Simulation summary

With r2SCAN+rVV10, we obtain for an intact Hf–O bond close to the HfO$_{2}$/Ge(001) interface (1.8 Å into the amorphous HfO2 from interface 1, the upper (001) face of Ge against HfO2, total charge 0, reaction: among the atoms of Hf-O + HF, a step that breaks O-Hf, O-Hf, O-Hf, O-Hf, Hf-O and O-H and forms O-Hf and O-H) (remark: one path at one site in one model; a more direct path may be much lower; not checked against measurements) a relative energy of the transition state (zero: separated neutral site and HF gas molecule) of 0.04 eV.
With RPBE, we obtain for an intact Al–O bond close to the Al$_{2}$O$_{3}$/Ge(001) interface (0.9 Å into the amorphous Al2O3 from interface 1, the upper (001) face of Ge against Al2O3, total charge 0, reaction: Al-O + HF → Al-F + H-O) (remark: one path at one site in one model; a route with other bond changes is lower; not checked against measurements) a relative energy of the transition state (zero: separated neutral site and HF gas molecule) of 1.12 eV.
With DFT-r2SCAN, we obtain for a normal Si-O bond close to the Si(001)/Si$_{4}$O$_{5}$N$_{2}$ interface (1.4 Å into the amorphous Si4O5N2 from interface 1, total charge 0, reaction: among the atoms of Si-O + HF, a step that breaks F-H and forms Si-F and O-H) (remark: one path at one site in one model; a more direct path may be much lower; not checked against measurements) a relative energy of the transition state (zero: separated neutral site and HF gas molecule) of 1.34 eV.
Calculations on a non-defective Al-O bond near the Al$_{2}$O$_{3}$-on-GaN(0001) interface (1.1 Å into the amorphous Al2O3 from interface 2, the N face, (000-1), of GaN against Al2O3, total charge 0, reaction: among the atoms of Al-O + HF, a step that breaks Al-O and O-H and forms Al-O and O-H) with r2SCAN+rVV10 (remark: one path at one site in one model; a more direct path may be much lower; more than one step, with one saddle converged; not checked against measurements) yield a relative energy of the transition state (zero: separated neutral site and HF gas molecule) of 2.04 eV.